RuScLiTe in F-43m by r²SCAN → calculated band-gap energy 0.44 eV
Hf3Zr3Ta2O6N2S8 in P1 by r²SCAN → calculated band-gap energy 2.45 eV